First-principles data

rutile stannic oxide, Al at the Sn position (AlSn), charge +1, spin 1, about C1 symmetry, nucleus: Sn with 6 O at 2.03 to 2.25 Å, 2.25 Å from the atom with the most spin, mean of 2 alike; PBEsol on HSE06 geometries (remark: not a gapped ground state in this method; the isotropic part lacks core polarization); isotropic ¹¹⁹Sn hyperfine coupling a 74.6 MHz; axial ¹¹⁹Sn hyperfine coupling b (A∥ = a + 2b) 1.56 MHz